With r2SCAN, we obtain for trigonal Mn3CoNi2 in No. 164 a ΔH_f of -0.29 eV atom⁻¹.
With PBEsol, we obtain for hexagonal SrCuZnAl3 in No. 187 a mass density of 4.49 g/cm^3 and a total density of states (TDOS) at E_F of 0.27 per eV per atom.
With r2SCAN, we obtain for the (3 1 1) facet of cubic Cs2HgPdF6 in No. 225 (remark: perhaps lowered by a distortion) a surface energy per unit area of 0.45 J m-2.
Calculations on triclinic MnSiP5 in No. 2 with r2SCAN yield a total (electronic + ionic) dielectric constant of 23.2.
Calculations on the (1 1 1) facet of tetragonal ZnAl2SiN4 in No. 111 with r2SCAN (remark: may be polar) yield a surface energy per unit area of 2.78 J m-2.
With r2SCAN, we obtain for FeCo3Si8 in Pm-3m a plasma frequency anisotropy ω_p,mid/ω_p,max along the principal axes of 1, a solar absorptance α_s (flat surface) of 40 %, a daylight transmittance at a film thickness of 10 nm of 60 %, a −Re(ε)/Im(ε) at a wavelength of 633 nm of 0.44, an optical reflectance for 633 nm light of 43 % and a reflectance contrast between polarisations at 633 nm of 0 points.
With the Boltzmann equation for a metal (on r2SCAN's electron-phonon coupling, with PBEsol's spin-orbit correction), we obtain for orthorhombic TiWSi4 in No. 22 (spin-orbit: if heavy) a phonon contribution to the electrical resistivity at 300 K at the r2SCAN level, with any spin-orbit coupling (SOC) correction included of 26.83 micro-ohm cm, a ρ_ph(300 K) along the best-conducting direction (r2SCAN, SOC-corrected where applicable) of 22.91 micro-ohm cm, a resistivity along the most resistive direction divided by that along the least resistive (r²SCAN, any spin-orbit correction included) of 1.38, an electron mean free path λ at 300 K (r2SCAN, with any SOC correction) of 9.9 nm, a τ_Drude(300 K) of 16.8 fs and a r2SCAN resistivity of a square wire of width 8 nm at 300 K, including any spin-orbit correction of 41.7 micro-ohm cm.
With r2SCAN, we obtain for rhombohedral NaNiAl4As2 in No. 166 a net magnetization of 0.00 μB/atom.
With G0W0 from r2SCAN, we obtain for monoclinic SrCa(O2)2 in No. 5 (gap: G0W0) a calculated smallest direct gap from G₀W₀, neglecting the electron–hole interaction of 6.58 eV.
Calculations on rhombohedral ThZr6Ni7In3PbBi3 in No. 146 with r2SCAN yield a shear modulus of 66 GPa and an E-modulus of 166 GPa.
With r2SCAN, we obtain for rhombohedral yttrium orthoborate in No. 167 a fully quasi-harmonic mean linear thermal expansivity at T = 300 K computed with r2SCAN of 2.4 ×10⁻⁶ K⁻¹, an absolute ratio of negative- to positive-Grüneisen mode contributions to thermal expansion at 300 K, calculated with r²SCAN of 44 % and a ratio of lattice thermal conductivity to coefficient of linear thermal expansion at 300 K (r2SCAN) of 2.69 MW/m.
With HSE06, we obtain for CuCdGe3As5 in P1 a calculated E_g of 0.30 eV.
With r2SCAN+D3, we obtain for monoclinic TiTeCl3F5 in No. 8 a bulk modulus K of 19 GPa.
Calculations on the (0001) surface of Ca6Ta7N14 in R-3 with PBEsol yield a vacuum work function of 2.92 eV.
With r2SCAN, we obtain for cubic HfNi3 in No. 221 a mass density of 11.67 g/cm^3, a decomposition energy (negative if stable) of 34 meV per atom, a cohesive energy of 5.55 eV atom⁻¹ and a total density of states (TDOS) at E_F of 0.15 per eV per atom.
With r2SCAN, we obtain for hexagonal W2OsN in No. 187 an average volume per atom of 12.6 Å³/atom.
Calculations on rhombohedral LaFe3IrSb12 in No. 148 (temperature: 300) with HSE06 yield a lattice part of the thermal conductivity parallel to c at 300 K (Boltzmann transport theory, HSE06 hybrid DFT) of 1.88 W/(m K).
Calculations on wollastonite (monocalcium silicate) in No. 2 with r2SCAN yield an energy liberated by reaction with solid H2O of 0.02 eV per molecule and a mass of H₂O taken up from ice in the first step relative to the material's initial mass of 5.2 %.
With HSE06, we obtain for tetragonal Ba3Cu2Sn2Se8 in No. 122 a ΔH_f of -1.19 eV atom⁻¹.
Calculations on tetragonal Rb2FeTiO4 in No. 82 with r2SCAN+U yield a mass density of 4.11 g/cm^3 and a decomposition energy (negative if stable) of 16 meV per atom.
With r2SCAN+rVV10, we obtain for BeTe in P63mc a mass density of 5.07 g/cm^3, a decomposition energy (negative if stable) of -460 meV per atom and a cohesive energy of 3.65 eV atom⁻¹. In the lab, BeTe (F-43m) shows a cohesive energy of 661 kJ/mol (heats of formation). In the lab, BeTe (zincblende, F-43m) shows a density of 5.09 g/cm³ (calculated (X-ray) density).
With PBEsol, we obtain for Nb2GeSi2As in P4mm a mass density of 6.80 g/cm^3, a decomposition energy (negative if stable) of 28 meV per atom and a total density of states (TDOS) at E_F of 0.27 per eV per atom.
With r2SCAN+rVV10, we obtain for rhombohedral Ba4AgAs in No. 166 a mass density of 4.05 g/cm^3, a decomposition energy (negative if stable) of 68 meV per atom, a cohesive energy of 3.11 eV atom⁻¹ and a total density of states (TDOS) at E_F of 0.51 per eV per atom.
With r2SCAN+rVV10, we obtain for orthorhombic Ag2GeTe3 in No. 36 a bulk modulus K of 46 GPa.
Calculations on the (0 0 1) facet of tetragonal Ba2Pb5Te2 in No. 129 with r2SCAN+rVV10 yield a surface energy per unit area of 0.23 J m-2.
Calculations on the (1 9 0) facet of orthorhombic Cd2GaAsS2 in No. 36 with r2SCAN+rVV10 yield a surface energy per unit area of 0.60 J m-2.
Calculations on cubic Sc3CdN in No. 221 with r2SCAN yield a mass density of 4.91 g/cm^3, a decomposition energy (negative if stable) of -99 meV per atom, a cohesive energy of 4.71 eV atom⁻¹ and a total density of states (TDOS) at E_F of 0.16 per eV per atom.
Calculations on tetragonal HfNb4C4N in No. 139 with r2SCAN yield a bulk modulus K of 297 GPa.
With r2SCAN, for the best-conducting or the mean polarisation, we obtain for tetragonal NaZrSe2 in No. 141 (remark: above a zero of ε1 at 1.45 eV that is too damped to count) a lowest plasmon energy for the electric field along the most conductive direction or averaged over directions of 17.88 eV.
With isotropic Eliashberg theory in r2SCAN, we obtain for rhombohedral CuBe in No. 166 (spin-orbit: if heavy) a r2SCAN-based isotropic Migdal–Eliashberg critical temperature corrected for spin-orbit interaction where applicable of 0.5 K.
With r2SCAN with independent particles and HSE06's gap, where absorption reaches 1 per μm, we obtain for monoclinic Y2Zr3N6 in No. 12 (remark: by direct transitions alone, 0.62 eV above the indirect gap) a photon energy at α = 1 × 10⁴ cm⁻¹ of 2.12 eV.
With r2SCAN, we obtain for WC-type vanadium mononitride a mass density of 6.35 g/cm^3, a decomposition energy (negative if stable) of -187 meV per atom, a cohesive energy of 6.07 eV atom⁻¹ and a total density of states (TDOS) at E_F of 0.10 per eV per atom. When VN (Fm-3m) is measured, the density is 6.13 g/cm³ (298 K). When VN (rock-salt, Fm-3m) is measured, the cohesive energy is 6.25 eV per atom.